{"compound": "(11-20)-oriented HfMoP surface", "space_group": "P-62m, No. 189", "system": "Mo-terminated, with 2 Hf beneath", "method": "r²SCAN", "work function [eV]": 4.06}
{"compound": "perovskite SrHfS3", "space_group": "Pnma", "method": "r2SCAN with HSE06 band edges", "p-type doping limit above the VBM [eV]": 0.32, "n-type pinning energy below the conduction band minimum [eV]": -0.50}
{"compound": "Ca3BN3", "space_group": "P4/mmm", "system": "B on N's site, site 2g at 0 0 0.33", "method": "r2SCAN with HSE06 band edges", "remark": "further charges may be stable", "N_unpaired (q = -1)": 1, "N_unpaired (q = -2)": 0.00}
{"compound": "monoclinic HfO2", "system": "vacancy-mediated aluminum diffusion on the hafnium sublattice, charge state -5", "method": "HSE06", "remark": "The guest and the vacancy have formal charges of one sign, so they may repel, and be kept together only by the definition", "[0 0 1] migration barrier [eV]": 2.15, "energy of the highest saddle point for an impurity jump [eV]": 1.33}
{"compound": "Nb0.5Fe0.5B", "space_group": "Cmcm, No. 63", "system": "random-alloy phase", "method": "r²SCAN", "average magnitude of the local Fe spin moment (atomic spheres) [Bohr magnetons]": 2.47}
{"compound": "(001)-oriented Fe2Al3 surface", "space_group": "I4/mmm, No. 139", "system": "Al-terminated, with Fe beneath", "method": "r²SCAN", "surface energy [J/m^2]": 1.21}
{"compound": "(100)-oriented ordered ZnSe0.75S0.25 surface", "space_group": "P-43m, No. 215", "system": "terminated by half a plane of Zn, with SeS beneath, from the bulk band edges", "method": "HSE06", "CBM depth below vacuum [eV]": 3.42}
{"compound": "(001)-oriented Hg2ZnSe3 surface", "space_group": "Cc, No. 9", "system": "terminated by 2 Se, with Hg2Zn beneath and, on the other side, Se-terminated, with Hg2Zn beneath", "method": "r2SCAN+rVV10", "averaged surface energy E_surf [J/m^2]": 0.66, "mean direction-averaged surface stress (tensile positive) [N/m]": 0.0}
{"compound": "(11-20)-oriented Ag3BiS3 surface", "space_group": "R3c, No. 161", "system": "Ag-terminated, with AgS2 beneath, from the bulk band edges", "method": "r²SCAN", "CBM depth below vacuum [eV]": 3.96}
{"compound": "(100)-oriented orthorhombic Bi2MoO6 surface", "system": "O-terminated, with half a plane of O, Mo, 2 Bi, half a plane of O and 3 O beneath", "method": "r²SCAN", "surface energy [J/m^2]": 0.58}
{"compound": "InAs0.756P0.244", "space_group": "F-43m, No. 216", "system": "random-alloy phase", "method": "r2SCAN+rVV10", "mixing energy [meV atom⁻¹]": 2.8, "mixing enthalpy interaction parameter [eV per shared site]": 0.030, "mass density [g/cm^3]": 5.41, "volume in excess of the Vegard's law prediction [%]": -0.1}
{"compound": "Ca2Bi10O17", "space_group": "Cm, No. 8", "method": "r2SCAN+rVV10", "exfoliation energy without layer relaxation [meV/Å²]": 31.1, "repeat distance per layer in the bulk [angstrom]": 9.27, "distance of closest approach between atoms of different layers [angstrom]": 3.04}
{"compound": "(100)-oriented SrAgTeF surface", "space_group": "P4/nmm, No. 129", "system": "SrAgTeF-terminated, with SrAgTeF beneath, from the bulk band edges", "method": "r²SCAN", "CBM depth below vacuum [eV]": 2.21}
{"compound": "10H-SiC", "space_group": "P3m1", "system": "Al on Si's site, site 1b at 1/3 2/3 0.1", "expt.": "SiC (6H, P63mc): defect level above the valence band = 239 meV (for Al, acceptor); SiC (phase not stated): defect level above the valence band = 0.27 eV (for Al, acceptor, thermal ionization energy, first of three centers)", "method": "HSE06", "remark": "further charges may be stable", "E(0/-1) - E_VBM [eV]": 0.37, "E_CBM - E(0/-1) [eV]": 2.53}
{"compound": "h-BN", "space_group": "P63/mmc", "system": "vacancy of N next to interstitial H", "method": "HSE06", "total magnetic moment in charge state +2 [Bohr magnetons]": 0, "total magnetic moment in charge state 0 [Bohr magnetons]": 0, "total magnetic moment in charge state -1 [Bohr magnetons]": 1}
{"compound": "Na(H3PO4)(HSO4)", "space_group": "P21, No. 4", "system": "(10-1) facet, NaHO-terminated, with O beneath", "method": "r2SCAN+rVV10", "surface energy [J/m^2]": 0.34}